Calculated properties

LiMoN2 (P6_3/mmc, No. 194) by r²SCAN → ρ_calc 5.73 g cm⁻³, density of states at the Fermi energy 0.62 per eV per atom
ZnSnS3 (R3m) by r2SCAN+rVV10 → ρ_calc 4.32 g cm⁻³, E_hull (compound itself excluded from the hull) 102 meV/atom, atomisation energy per atom 3.48 eV per atom
RbVTeO6 (P1, No. 1) by r²SCAN → ρ_calc 4.71 g cm⁻³, E_hull (compound itself excluded from the hull) 52 meV/atom, atomisation energy per atom 4.58 eV per atom, density of states at the Fermi energy 0.13 per eV per atom
Tl2Cu2TiTe4 (C222, No. 21) by r2SCAN+rVV10 → ρ_calc 7.18 g cm⁻³, E_hull (compound itself excluded from the hull) -11 meV/atom, atomisation energy per atom 3.55 eV per atom
K2(NO3)I (R3m) by r²SCAN → ρ_calc 2.56 g cm⁻³, E_hull (compound itself excluded from the hull) 19 meV/atom, atomisation energy per atom 3.53 eV per atom
Sc2SbTe (P6_3/mmc, No. 194) by r2SCAN+rVV10 → ρ_calc 5.58 g cm⁻³, E_hull (compound itself excluded from the hull) -15 meV/atom, atomisation energy per atom 4.72 eV per atom, density of states at the Fermi energy 0.61 per eV per atom
Li4Au2InSn (I-42d, No. 122) by r²SCAN → ρ_calc 8.00 g cm⁻³, E_hull (compound itself excluded from the hull) 0 meV/atom, atomisation energy per atom 2.89 eV per atom, density of states at the Fermi energy 0.27 per eV per atom
In2Se3 (Cc, No. 9) by r2SCAN+rVV10 → ρ_calc 5.32 g cm⁻³, E_hull (compound itself excluded from the hull) 9 meV/atom, atomisation energy per atom 3.34 eV per atom [measured: In2Se3 (hexagonal): density 5.8 g/cm³ (298 K); In2Se3 (phase not stated): cohesive energy 3.05 eV per atom (heats of formation)]
MoTcZn (P4/nmm, No. 129), non-spin-polarized by r²SCAN → ρ_calc 9.85 g cm⁻³, atomisation energy per atom 4.40 eV per atom, density of states at the Fermi energy 0.841 per eV per atom
LiLuS2 (R-3m, No. 166) by r²SCAN → ρ_calc 5.26 g cm⁻³, E_hull (compound itself excluded from the hull) -73 meV/atom, atomisation energy per atom 5.05 eV per atom
Sr4TlGe3 (Imm2, No. 44) by r²SCAN → ρ_calc 5.22 g cm⁻³, E_hull (compound itself excluded from the hull) 31 meV/atom, atomisation energy per atom 3.25 eV per atom, density of states at the Fermi energy 0.22 per eV per atom
AcIr3Al2 (P6/mmm, No. 191) by r²SCAN → ρ_calc 13.16 g cm⁻³, E_hull (compound itself excluded from the hull) 24 meV/atom, atomisation energy per atom 6.23 eV per atom, density of states at the Fermi energy 0.53 per eV per atom
TiCu2P2 (P-3m1) by r²SCAN → ρ_calc 5.52 g cm⁻³, E_hull (compound itself excluded from the hull) -5 meV/atom, atomisation energy per atom 4.45 eV per atom, density of states at the Fermi energy 0.18 per eV per atom
SrMgCd2 (Fm-3m, No. 225) by r²SCAN → ρ_calc 5.28 g cm⁻³, E_hull (compound itself excluded from the hull) 54 meV/atom, atomisation energy per atom 1.65 eV per atom, density of states at the Fermi energy 0.57 per eV per atom
BaAg2Se2 (P-3m1, No. 164) by r2SCAN+rVV10 → ρ_calc 6.48 g cm⁻³, E_hull (compound itself excluded from the hull) 18 meV/atom, atomisation energy per atom 3.82 eV per atom
BiHg2BeF7 (P1, No. 1) by r²SCAN → ρ_calc 7.39 g cm⁻³, E_hull (compound itself excluded from the hull) 28 meV/atom, atomisation energy per atom 3.57 eV per atom